Computed values

1. Ru4CuNi (space group P3m1): DFT-HSE06 mean atomic volume 12.8 A^3/atom
2. W2CoPtNi2 (space group P4mm): PET-OMat-S (machine-learned potential) heat of formation 0.01 eV atom⁻¹
3. AgGa3AsPSe2 (space group P2, monoclinic), atomic ordering with Pmm2 symmetry: DFT-PBEsol mean atomic volume 22.8 A^3/atom
4. In2Al2BP5 (space group Cm, monoclinic): PET-MAD-S 1.6 (machine-learned potential) lowest optical-branch frequency at the BZ center (negative for an imaginary mode) 64.15 cm⁻¹